interstitial hydrogen near the interfaces of SiO₂ on the polar basal faces of 4H-SiC, 1.2 Å into the amorphous SiO2 from interface 1, the Si face, (0001), of 4H-SiC against SiO2, bonded to 1 C at charge +2, bonded to 1 Si at charge -1 by HSE06 (remark: one site in one model; one charge is only metastable; includes a wider rearrangement of the stack; this method missed its lab check; includes rebonding) → vertical level above valence band of 4H-SiC (charge +2 to +1) 1.59 eV, relaxation energy after the vertical transition (charge +2 to +1) 1.96 eV, mass-weighted displacement ΔQ between the charge states (+2/+1) 6.0 amu^½ Å